Calculated properties

Sc<sub>3</sub>In<sub>2</sub>Al (space group P4/mmm), Cd at the In position, on 1 of 8 sublattice sites by HSE06 → density of states N(E) averaged over approximately E<sub>F</sub> ± 0.4 eV 0.577 states/eV per atom
SrCd6Zn2Ag2 (space group Amm2) by r²SCAN → Debye temperature derived from elastic moduli 181.7 K
Co5InAl4 (space group P4/mmm) by HSE06 (remark: doubtful: it includes the strain energy of another functional's geometry) → ΔH<sub>f</sub> -0.27 eV/atom
Mg<sub>2</sub>InBi (space group Pmmn) by PBEsol+D3(BJ) (remark: doubtful: it includes the strain energy of another functional's geometry) → ΔH<sub>f</sub> -0.12 eV/atom